formula & case & method & remark & average Bader charge on the bonded F neighbours prior to recoil [e] & average Bader charge on the bonded In neighbours prior to recoil [e] & average Bader charge on the bonded O neighbours prior to recoil [e] \\
\hline
F-for-OH exchanged (6.9 nm⁻²) reconstructed amorphous InGaZnO$_{4}$ with OH & recoil ejection of GaF from the surface, kick along the outward normal to the group GaF as a whole with ligands that it shared with its neighbours, which has 3 Ga-O, 1 Ga-F and 1 F-In bonds to the surface and whose Ga lies 1.70 Å below the highest atom, 1.16 nm² cell at 0 K & r2SCAN meta-GGA & a learned potential made the glass & -0.76 & 2.05 & -1.27 \\